Simulation summary

With r2SCAN + spin-orbit coupling, we obtain for C17H13BrO2Se in P-1 a r2SCAN gap with the coupling of 2.69 eV.
Calculations on HfTiMoNi in P4mm with DFT (r2SCAN) yield a bulk modulus of 164 GPa.
Calculations on RbNaTa2O6 in P4/mmm with r2SCAN + spin-orbit coupling yield a valence spin splitting of 0.00 meV, a valence spin splitting coefficient α of 0.00 eV Å, a conduction spin splitting of 0.00 meV and a conduction spin splitting coefficient α of 0.00 eV Å.
With DFT (r2SCAN), we obtain for Nb12MoO33 in P1 a mean Bader charge (Nb) of 2.91 e, a mean Bader charge (Mo) of 2.77 e and a mean Bader charge (O) of -1.14 e.
Calculations on PdCuP in F-43m with DFT (r2SCAN) yield a unscreened plasma energy of free electrons of 7.59 eV, a lowest plasmon of 19.50 eV, a plasmonic quality −ε1/ε2 at 633 nm of 4.9, a sunlight absorbed by an opaque piece of 25 %, a daylight through a 10 nm film of 75 % and a mean interband ε2 from 800 to 2500 nm of 8.0.
With DFT (r2SCAN), we obtain for WFe3Si2 in P4/mmm a volume of 11.2 Å³/atom.
With DFT (r2SCAN), we obtain for YMg3Ir in P21/m a bulk modulus of 58 GPa.
Calculations on Hf3V3N in Fd-3m with DFT (r2SCAN) yield a nearest neighbours (Hf–N) of 2.25 Å and a nearest neighbours (V–V) of 2.57 Å.